{"formula": "a-InGaZnO (In:Ga:Zn = 1:1:2)", "case": "Ga atom (neighbours O at 1.87, 1.91 and 1.91 Å; nearest metal Zn at 2.89 Å; 3.44 Å from the defect) with the most spin in its sphere at an O vacancy holding one H (charge 0; as H on metal; the missing O was bonded to 2 Ga and 1 Zn; nearest metals Ga at 1.5 Å, Zn at 2.0 Å, In at 3.0 Å, Zn at 3.2 Å and Zn at 3.3 Å)", "xc": "DFT-r2SCAN", "remark": "not checked against measurements; a learned potential made the glass; this method's Ga and In couplings were 30 to 70% too small in two measured radicals; the isotropic part lacks core polarization; this form is never the stable one in HSE06", "isotropic ⁶⁹Ga hyperfine interaction A_iso [MHz]": 3298, "smallest-magnitude ⁶⁹Ga A-tensor principal value [MHz]": 3224, "⁶⁹Ga hyperfine coupling Ayy (intermediate-magnitude principal value) [MHz]": 3226, "principal value of A(⁶⁹Ga) with the largest magnitude [MHz]": 3443}
{"formula": "amorphous indium gallium oxide with an atomic In:Ga ratio of 1:5", "case": "Ga atom (neighbours O at 1.82, 1.87 and 1.91 Å; nearest metal Ga at 2.85 Å; 2.47 Å from the defect) with the most spin in its sphere at an O vacancy holding one H (charge 0; as H on metal; the missing O was bonded to 3 Ga; nearest metals Ga at 1.9 Å, Ga at 1.9 Å, Ga at 2.5 Å, Ga at 3.3 Å and Ga at 3.5 Å)", "xc": "LAK on r2SCAN geometries", "remark": "not checked against measurements; a learned potential made the glass; the isotropic part lacks core polarization; this form is never the stable one in HSE06", "isotropic ⁶⁹Ga hyperfine interaction A_iso [MHz]": 2413, "smallest-magnitude ⁶⁹Ga A-tensor principal value [MHz]": 2333, "⁶⁹Ga hyperfine coupling Ayy (intermediate-magnitude principal value) [MHz]": 2338, "principal value of A(⁶⁹Ga) with the largest magnitude [MHz]": 2566}